Calculated properties

freestanding ZrO2 membrane with (001) faces and 6 cation layers, derived from the tetragonal P42/nmc polymorph, orientation given for a 3.6 × 3.6 × 5.2 Å bulk cell, each surface carrying 1 adsorbed H2O per 26 Å² by LDA on r²SCAN+rVV10 geometries (remark: not checked against measurements; the film left that phase as it relaxed, and what it became depends on the search) -> surface excess energy per unit area relative to the parent crystal and gaseous H2O at 0 K, averaged over both sides 0.229 J m-2, energy with respect to the bulk monoclinic (P21/c) phase and isolated H2O at 0 K 116.2 meV per cation
unsupported 8-cation-layer (011) slab cleaved from ferroelectric o-HfO2 (Pca21), polar axis ∥ c, biaxial strain ε = -3%, uncapped by PBEsol on r²SCAN+rVV10 geometries (remark: not checked against measurements; includes the effect of the field from its faces' net charge; it may have no barrier to the lower form; only metastable) -> surface excess energy per unit area, averaged over both sides and referenced to the equally strained crystal 2.093 J m-2, energy relative to the unstrained bulk monoclinic (P21/c) phase 706.7 meV per cation
a free-standing (101) film of 3 cation layers cut from monoclinic (P21/c) Hf0.5Zr0.5O2, Hf and Zr in alternate planes, bare by r²SCAN on r²SCAN+rVV10 geometries (remark: not checked against measurements; the film left that phase as it relaxed, and what it became depends on the search) -> surface excess energy per unit area relative to the parent crystal, averaged over both sides 1.280 J m-2, energy difference E − E_m (m: bulk monoclinic P21/c phase) 1095.8 meV per cation, absolute difference in E_vac between the top and bottom surfaces 0.06 eV